Q: What does DFT-r2SCAN give for In₅AlP₅As [Pm, No. 6]?
A: The unit-cell edge length a is 7.184 Å, the cell length b is 4.145 Å and the length of lattice vector c is 10.16 Å.

Task: estimate the PET-OMat-S (machine-learned potential) result for the Sc₃CAs(100) surface [Cmcm, No. 63] (3.5 Å film).
Answer: surface energy σ 1.10 J/m^2

Q: What does DFT-PBEsol give for Cu₇GaSi₂ [I4/mmm, No. 139]?
A: The electronic density of states near the Fermi level (within about 0.4 eV) is 0.307 states/eV per atom.

Q: What does DFT-PBEsol give for the SrAg₂Zn₂(100) surface [P4/nmm, No. 129] (6.7 Å film)?
A: The electronic density of states near the Fermi level (within about 0.2 eV) is 0.419 states/eV per atom.

Task: estimate the HISS result for Pd₃CuZn [Cmcm, No. 63].
Answer: calculated energy gap 0.00 eV

Q: What does DFT-PBEsol give for the Nb₂Cu(100) surface [I4/mcm, No. 140] (12.5 Å film)?
A: The work function is 3.95 eV.

Q: What does DFT-PBEsol give for the MgPb₂S₂Se(11-20) surface [P-3m1, No. 164] (8.1 Å film)?
A: The VBM depth below vacuum is 4.92 eV.

Task: estimate the vdW-DF3-opt1 result for the neutral La vacancy (site 1 of 3) in La₅Si₂Sb [Fmmm, No. 69] (32-atom cell, from the pure elements) (remark: doubtful: it includes the strain energy of another functional's geometry).
Answer: E_form 0.87 eV

Task: estimate the rev-vdW-DF2 result for Al2Se5 [Cc].
Answer: harmonic mean of the directional hole effective masses 1.256 mₑ

Task: estimate the DFT-HSE06 result for YHfPt₄Ga₂ [P-6m2, No. 187].
Answer: electronic density of states near the Fermi level (within about 0.2 eV) 0.401 states/eV per atom

Task: estimate the r2SCAN+SOC result for the (0001) facet of diindium selenide (In₂Se) [P6₃/mmc, No. 194] (11.3 Å film).
Answer: surface energy σ 0.21 J/m^2

Task: estimate the DFT-HSE06 result for a neutral Ca-on-Pt antisite in CaNiPt₃O₈ [R-3m, No. 166] (26-atom cell).
Answer: mean outward relaxation of the nearest neighbours around the defect 0.203 Å and maximum host-atom displacement Δr_max 0.253 Å

Q: What does DFT-PBEsol give for the TiW(110) surface [Cmme, No. 67] (5.1 Å film)?
A: The surface energy σ is 2.92 J/m^2.

Q: What does DFT-PBEsol give for La₈As₃PSe₄ [R-3m, No. 166]?
A: The electronic density of states near the Fermi level (within about 0.4 eV) is 0.428 states/eV per atom.

Q: What does DFT-PBEsol give for Zr substituting for Y in YAG (Y3Al5O12) [Ia-3d] (1 in 12)?
A: The calculated widest band gap in the vicinity of the Fermi level is 3.961 eV and the calculated HOMO-LUMO energy gap ΔE_HL is 0.347 eV.
Experiment gives undoped Y3Al5O12 (garnet, Ia-3d) a band gap of 6.5 eV (298 K).

Q: What does r2SCAN+rVV10 give for a 2D sheet of Te₂As₂S [R-3m, No. 166] (2 layers) (remark: doubtful)?
A: The harmonic mean of the directional hole effective masses is 0.258 mₑ.